Computed values

Crystal & Method & Remark & Reaction energy relative to isolated adsorbed species, without coadsorbate interactions [eV] \\
\hline
reaction Si(CH3)2(N(C(CH3)(NCH3))(CH3))* → Si(CH3)(N(C(CH3)(NCH3))(CH3))* + CH3* on Ru(0001) & optB88-vdW//rev-vdW-DF2 & not checked against measurements & -0.34 \\
surface step MoO2I2* + H* → MoO2I* + HI* on the (110) face of molybdenum & RPBE//rev-vdW-DF2 & this method puts whole depositions too far uphill; a bond is so stretched that an adsorbate may be little more than its pieces & 1.98 \\